First-principles data

orthorhombic Ni$_5$Ir (space group Cmmm, No. 65)
functional: DFT-r2SCAN
electronic density of states N(E$_F$) with SO coupling: 1.15 per eV per atom
cohesive energy E$_c$ including the spin-orbit interaction: 4.86 eV/atom

orthorhombic TiNb$_6$Au (space group Amm2, No. 38)
functional: DFT-r2SCAN
electronic density of states N(E$_F$) with SO coupling: 0.77 per eV per atom

tetragonal Ta$_4$Nb$_3$W (space group P4/mmm, No. 123)
functional: DFT-r2SCAN
electronic density of states N(E$_F$) with SO coupling: 1.22 per eV per atom
cohesive energy E$_c$ including the spin-orbit interaction: 7.11 eV/atom

ScMgAu (space group P63/mmc)
functional: DFT-r2SCAN
electronic density of states N(E$_F$) with SO coupling: 0.53 per eV per atom

VCoRuSn (space group F-43m)
functional: DFT-r2SCAN
electronic density of states N(E$_F$) with SO coupling: 0.12 per eV per atom

monoclinic Pd$_4$Cu$_3$Sb$_2$ (space group C2/m, No. 12)
functional: DFT-r2SCAN
electronic density of states N(E$_F$) with SO coupling: 0.39 per eV per atom

tetragonal Y$_4$Ir$_3$Au (space group P4/mmm, No. 123)
functional: DFT-r2SCAN
electronic density of states N(E$_F$) with SO coupling: 0.48 per eV per atom

PdPtCu4 (space group Cmcm)
functional: DFT-r2SCAN
electronic density of states N(E$_F$) with SO coupling: 0.33 per eV per atom

monoclinic Sc$_2$Ta$_4$Sn$_3$C$_3$ (space group C2/c, No. 15)
functional: DFT-r2SCAN
electronic density of states N(E$_F$) with SO coupling: 0.40 per eV per atom

monoclinic Ti$_2$CoPt (space group P2/m, No. 10)
functional: DFT-r2SCAN
electronic density of states N(E$_F$) with SO coupling: 0.60 per eV per atom
cohesive energy E$_c$ including the spin-orbit interaction: 5.40 eV/atom

Ca2Pt2ZnAl (space group Ibam)
functional: DFT-r2SCAN
electronic density of states N(E$_F$) with SO coupling: 0.40 per eV per atom
cohesive energy E$_c$ including the spin-orbit interaction: 4.15 eV/atom

monoclinic Y$_4$SiTeS$_2$ (space group P2/m, No. 10)
functional: DFT-r2SCAN
electronic density of states N(E$_F$) with SO coupling: 0.32 per eV per atom

hcp Au
functional: DFT-r2SCAN
electronic density of states N(E$_F$) with SO coupling: 0.31 per eV per atom

Pd5Cu4Au4 (space group I4/m)
functional: DFT-r2SCAN
electronic density of states N(E$_F$) with SO coupling: 0.39 per eV per atom

tetragonal TaFe$_4$Al$_3$ (space group P4/mmm, No. 123)
functional: DFT-r2SCAN
electronic density of states N(E$_F$) with SO coupling: 0.25 per eV per atom
cohesive energy E$_c$ including the spin-orbit interaction: 4.78 eV/atom

monoclinic Y$_3$RuSn$_3$ (space group C2/m, No. 12)
functional: DFT-r2SCAN
electronic density of states N(E$_F$) with SO coupling: 0.64 per eV per atom

Sr3Ni4Sb4 (space group I-43m)
functional: DFT-r2SCAN
electronic density of states N(E$_F$) with SO coupling: 0.57 per eV per atom

tetragonal Ca$_2$Pt$_7$ZnP$_3$ (space group I$\bar{4}$m2, No. 119)
functional: DFT-r2SCAN
electronic density of states N(E$_F$) with SO coupling: 0.28 per eV per atom
cohesive energy E$_c$ including the spin-orbit interaction: 4.89 eV/atom

monoclinic UV$_2$Se$_6$ (space group C2/m, No. 12)
functional: r2SCAN+rVV10
electronic density of states N(E$_F$) with SO coupling: 0.55 per eV per atom

rhombohedral LaScTe$_2$ (space group R3m, No. 160)
functional: r2SCAN+rVV10
electronic density of states N(E$_F$) with SO coupling: 0.44 per eV per atom

tetragonal CeAuSb$_2$ (space group P4/nmm, No. 129)
functional: r2SCAN+rVV10
electronic density of states N(E$_F$) with SO coupling: 0.48 per eV per atom

tetragonal ZrRuSn (space group P4/nmm, No. 129)
functional: DFT-r2SCAN
electronic density of states N(E$_F$) with SO coupling: 0.28 per eV per atom

tetragonal La$_2$MgSb$_2$ (space group P4/mbm, No. 127)
functional: r2SCAN+rVV10
electronic density of states N(E$_F$) with SO coupling: 0.13 per eV per atom

monoclinic RbNiNpSe$_3$ (space group P2$_1$/m, No. 11)
functional: r2SCAN+rVV10
electronic density of states N(E$_F$) with SO coupling: 0.31 per eV per atom